Calculated properties

PBEsol+SOC gives Al3Cd2CrO8 (R-3m, no. 166) a magnetic moment per atom of 0.2 μ_B/atom.
DFT-PBEsol predicts that pyrochlore O7V2Y2 (under an applied pressure of 1.5 GPa) has a magnetic moment per atom of 0.2 μ_B/atom.
rev-vdW-DF2 gives Zn2CrS4 (Aem2) a magnetic moment per atom of 0.3 μ_B/atom.
revPBE0 predicts that C4H12Br4FeAs (F-43m, no. 216) (sheared by +3% between the [001] and [110] axes) has a magnetic moment per atom of 0.2 μ_B/atom.